Within r2SCAN-D4//PBE0-D3(BJ), the gas-phase reaction SiCl(NH2)3 → SiCl(NH2)2 + NH2 (remark: not checked against measurements) is found to have an enthalpy of bond dissociation at 298 K of 436.4 kJ mol⁻¹.
Within ωB97M-V//ωB97X-D3(BJ), dissociative electron attachment to gas-phase SiCl₂(C₂H₄) yielding SiCl(C₂H₄)⁻ + Cl (remark: not checked against measurements) is found to have a 0 K thermochemical limit for the reaction of 2.28 eV.
Within rev-vdW-DF2, Ti(CH3NCH2)(N(CH3)2)2Cp adsorbed on Al-terminated Al3Ti(110) is found to have a net Bader charge of the adsorbate of -1.71 e, an adsorption-induced work function change at a coverage of one adsorbate per 1.87 nm² of -0.87 eV and a highest unscaled harmonic adsorbate frequency ω_max of 3172 1/cm.
Within HSE06-D3(BJ)//r2SCAN+rVV10, the reaction SiPh(OMe)3 → SiPh(OMe)2* + OMe* (SiPh(OMe)3 = trimethoxy(phenyl)silane) on amorphous Al₂O₃ with 7.2 OH/nm² (slab cell with a surface area of 2.22 nm²) (remark: not checked against measurements; a product has no bond to the surface, and might desorb; one patch of a glass that a learned potential made; the slab has a lower form) is found to have a reaction energy before product desorption, relative to the separated reactants of -1.23 eV.
Within B3LYP-D4/C-PCM with 12 explicit outer waters, aqueous-phase [Bi(OH)₄]− (seesaw geometry, singlet state) is found to have a mean bismuth–oxygen distance for coordinated OH⁻ of 2.249 Å, a mean number of H-bonds donated by the solute to the outer waters of 3 and a mean number of hydrogen bonds donated to the solute by outer-shell water molecules of 6.5.
the gas-phase conversion of Al(CH₃)₃ to Al(CH₃)₂(OOH) via protonolysis by H₂O₂ with release of CH₄ was studied in transition-state theory with Eckart tunneling on ωB97M-V//ωB97X-D3(BJ) (remark: this method missed its lab check on rates; overstated, as the saddle lies below the reactants), where its high-pressure-limit log₁₀(reaction efficiency per collision) at 100 °C equals -3.9, its high-pressure-limit log₁₀(reaction efficiency per collision) at 200 °C equals -4.0, its high-pressure-limit log₁₀(reaction efficiency per collision) at 300 °C equals -4.1 and its high-pressure-limit log₁₀(reaction efficiency per collision) at 400 °C equals -4.1.
Within r2SCAN+rVV10, MoOCl4 adsorbed on a full inhibitor layer of bis(dimethylamino)dimethylsilane (bound by SiMe2(NMe2)2 → SiC4H12N* + C2H6N*; 1.3 per nm²), less one molecule per cell, on bare W(110) (1.48 nm² cell) is found to have a d(O_ads–W_surf), shortest of 2.02 Å, a d(Mo_ads–W_surf), shortest of 2.61 Å, a height of the precursor Mo atom above the topmost heavy atom of the undisturbed layer of -1.5 Å and an adsorbate net charge from Bader analysis of -2.46 e.
A Si atom (in C4H13N2Si; bonded to H and 2 N, and to N of the surface) of reacted SiH(NMe2)3 (split into C4H13N2Si (on Al and N) and C2H6N (on Al)) on bare AlN(10-10) (coverage 1.08 per nm²) was studied in HSE06 ΔSCF on r2SCAN+rVV10 geometries (remark: its lab check passed, but had no case like this; other products may be lower), where its Si 2p3/2 BE (vs. E_vac of the adsorbate-free surface, one-point calibration to experiment) equals 106.43 eV.